First-principles data

Crystal	Symmetry	Case	Functional	Remark	Result
tetragonal Au2 Cu1 Ta1 Te4	P-42m, tetragonal	temperature: 600, bands: hse06, carriers: holes, doping: 19	r²SCAN's bands fitted to HSE06's (with spin-orbit coupling)	-	HSE06+SOC band gap of the bands used 1.47 eV
orthorhombic Co2 K1 Te2	Cmmm, orthorhombic	double counting: fixed, bands: r2scan, kelvin: 600, wavelength: 5000	r²SCAN+DMFT at 600 K with no U on the anions and a fixed double counting	as a metal, which may be false	paramagnetic gap from the DMFT optics calculation 0.0 eV; R(5000 nm) from DMFT 78 %; DMFT-calculated linear absorption coefficient for 5000 nm light 18.0 per μm; ratio of DMFT to DFT optical spectral weight up to 0.5 eV 89 %; solar-weighted absorptance of a smooth, flat surface from dynamical mean-field theory 66 %; T_vis of a 10 nm metal film from DMFT 66 %
(11-26) rhombohedral N1 O1 Ti3 surface	R-3, rhombohedral	-	DFT (r2SCAN)	-	vacuum work function 3.17 eV
RhSn	P-62m	-	DFT (r2SCAN)	-	electron-phonon resistivity at 300 K 6.2 μΩ cm